| Compound | Symmetry | Case | Theory | CBM energy above the H⁺/H₂ level at pH 7 (DD-RSH-CAM) [eV] | Energy of the water oxidation level at pH 7 relative to the DD-RSH-CAM valence band maximum [eV] | Limiting driving force for water splitting at pH 7 (DD-RSH-CAM) [eV] |
|---|---|---|---|---|---|---|
| Na2Se | P63/mmc | (11-22) surface, against: water | band alignment in DD-RSH-CAM (as a correction to r2SCAN+rVV10) | 2.08 | 0.58 | 0.58 |
| CaCdIn(OH)S3 | R-3m | (0001) surface, against: water | band alignment in DD-RSH-CAM (as a correction to r2SCAN+rVV10) | -1.05 | 2.42 | -1.05 |